{"formula": "In2SnO5", "sg": "Cmc21", "xc": "the study of doping limits (r2SCAN, against HSE06's band edges)", "p-type doping limit above the valence-band top [eV]": 1.96, "n-type doping limit below the conduction-band bottom [eV]": -0.87}